Crystal; Space group; Functional; Enthalpy of formation [eV atom⁻¹]
In2TeS4; C2/m; rev-vdW-DF2; -0.43
La6BiSbO6; Cm; DFT (PBEsol); -2.87